compound, symmetry, functional, result
CsNaAgAs, P21/m, r²SCAN+rVV10 shifted to the HSE06 gap, "refractive index for 589 nm light polarised at an angle of 36° to the a-axis 2.84; n (E ∥ b, λ = 589 nm) 3.48; index of refraction at 589 nm for light polarized 44° from the c-axis 3.36"
AgInLaPd, R3m, DFT (r2SCAN), unsigned quadrupole coupling constant (QCC) of Pd 227 MHz; highest pure quadrupole resonance frequency of palladium 68.0 MHz; EFG Vzz (Ag) 4.29 ×10²¹ V/m²; asymmetry parameter of the electric field gradient at Ag 0.00; EFG Vzz (In) 13.1 ×10²¹ V/m²; asymmetry parameter of the electric field gradient at In 0.00
Au4Cu5Pd, P4/mmm, DFT (r2SCAN), volume per atom 14.2 Å3/atom
C17H21BrO, P2_1, r²SCAN + SOC, spin splitting ΔEVB 0.00 meV; spin-splitting energy ΔE (CB) 0.00 meV